Compound & Symmetry & System & Functional & Remark & Result \\
\hline
CoMn$_3$Ni$_4$ intermetallic & P4/mmm & uniaxial ε_[110] = +2.4%, ε$_⊥$ = 0 & PBEsol & not the ground state & lowest ω$_{opt}$(Γ) (< 0 if imaginary) 89.12 1/cm \\
ordered In$_{0.2}$Ga$_{0.8}$N & I-4 & - & r2SCAN & - & electron band mass 0.14 m_0 \\